Simulation summary

| Formula | Case | Method | Remark | Shortest Pd-Pd bond length in the cluster [Å] | Shortest distance to a surface N atom [Å] | net Bader charge of the cluster [e] | m_s of the cluster (Hirshfeld, net) [μ_B] | Energy to detach the cluster from the support with its shape held frozen (positive if bound) [eV] |
|---|---|---|---|---|---|---|---|---|
| Pd_3/β-Si3N4(0001) (bare surface) | lowest-energy flat-lying configuration | r2SCAN+rVV10 | the surface is metastable, as it has a lower form | 2.62 | 2.02 | -0.39 | 0.0 | 10.24 |